First-principles data

formula	symmetry	system	theory	remark	isotropic ⁹¹Zr hyperfine coupling a [MHz]
baddeleyite (ZrO2)	-	Cl–Ta complex (ClO–TaZr), charge 0, spin 1, on the O site with 3 Zr at a mean 2.09 Å, about C1 symmetry, nucleus: Zr with 7 O at 2.05 to 2.28 Å, 3.19 Å from the atom with the most spin	r²SCAN on HSE06 geometries	hardly checked against measurements for such a metal; the isotropic part is numerically unsure by about 3 MHz; the isotropic part lacks core polarization; in a test radical the isotropic part was over 25% off the all-electron value	4.45
ordered Hf0.5Zr0.5O2	Pc	F–Ti complex (FO–TiHf), polar orthorhombic phase, Hf and Zr in alternate (001) planes, charge +2, spin 1/2, on the O site with 1 Hf and 2 Zr at a mean 2.11 Å, about C1 symmetry, nucleus: Zr with 7 O at 2.02 to 2.36 Å, 2.36 Å from the atom with the most spin	PBEsol on HSE06 geometries	hardly checked against measurements for such a metal; the isotropic part is numerically unsure by about 3 MHz; the isotropic part lacks core polarization	3.13